monoclinic ordered Sr₀.₅Ca₁.₅Ag₃In [Pm] was studied in DFT-LDA (remark: doubtful: it includes the strain energy of another functional's geometry), where its energy of mixing from Sr2Ag3In and Ca2Ag3In in the Cm structure equals 4.310 meV/atom.